DFT results

Bi1 In1 Te1 (space group Pnma) by r²SCAN+rVV10 => energy above hull 0.0 meV/atom, cohesive energy 2.87 eV/atom, density 7.23 g/cm³, formation energy with spin-orbit coupling -0.290 eV/atom